DFT results

compound & space group & case & functional & rigid-body separation energy E$_{sep}$ at a crack opening of 0.25 Å [J m⁻²] & rigid-body separation energy E$_{sep}$ at a crack opening of 0.45 Å [J m⁻²] & rigid-body separation energy E$_{sep}$ at a crack opening of 0.61 Å [J m⁻²] & rigid-body separation energy E$_{sep}$ at a crack opening of 0.65 Å [J m⁻²] & rigid-body separation energy E$_{sep}$ at a crack opening of 0.9 Å [J m⁻²] & rigid-body separation energy E$_{sep}$ at a crack opening of 1.4 Å [J m⁻²] \\
\hline
Cu & Fm$\bar{3}$m, #225 & cleavage fracture on a (100) plane decorated with Ca_Cu substitutional defects, 3.92 Ca per nm² or 1 per 4 primitive cells of the plane, neutral cell, cut between atomic planes 1.79 Å apart & r²SCAN & 0.189 & 0.499 & 0.783 & 0.854 & 1.285 & 1.960 \\